DFT results

Crystal & Symmetry & Case & Method & Result \\
\hline
Cu3Sn & Pm-3m & - & r2SCAN meta-GGA & area-weighted mean surface energy from the Wulff construction 0.82 J/m2; flatness of the Wulff polyhedron 1; degree of elongation of the equilibrium particle shape 1; nanoparticle formation energy (size 5 nm) 0.170 eV/atom \\
Al2AsS & P-3m1 & - & HSE06 hybrid DFT & computed smallest direct gap 1.55 eV; computed E_g (with SOC) 1.45 eV; theoretical density 2.83 g/cm³; decomposition energy (negative if stable) 96 meV/atom \\
Y2Ni2O7 & Fd-3m & (110) surface, no spin & r2SCAN+U & surface formation energy 1.98 J/m2 \\
Tl2HfO3(310) surface & Cmcm, orthorhombic & - & r2SCAN+rVV10 & surface formation energy 0.37 J/m2 \\
1T-titanium disulfide & P-3m1, trigonal & - & HSE06 hybrid DFT & computed smallest direct gap 1.12 eV \\
LiAlS2 & R-3m & - & r2SCAN+rVV10, without spin-orbit coupling, over all directions & conduction-band effective mass 0.51 m₀ \\
BaFe3CuAs3 & Pccm, orthorhombic & - & r2SCAN meta-GGA & surface energy of the most stable facet and termination 0.52 J/m2; electron work function for the energetically most favorable surface orientation and termination 2.31 eV \\
Zr2Sn2SbTe & P4/nmm & - & r2SCAN meta-GGA & formation energy from the elements -0.67 eV/atom \\
TiSnO4 & Pmma, orthorhombic & ion: O, by: vacancy, directions: 1 & r2SCAN+U (on a learned potential's structures, which DFT didn't relax again where its forces were small, with any size correction from that potential's own relaxations) & E_m(V_O) along the lowest-barrier path 0.05 eV \\
Ir8Pd3Hg3CdGa3Al6 & Pmm2, orthorhombic & - & r2SCAN meta-GGA & net magnetic moment μ 0.00 μB per atom \\
Bi12MnGa11O48 & Cmmm, orthorhombic & - & HSE06 hybrid DFT & formation energy from the elements -1.17 eV/atom \\
CaMgCu2P2 & P-3m1 & (11-20) surface & r2SCAN+rVV10 & surface formation energy 1.13 J/m2 \\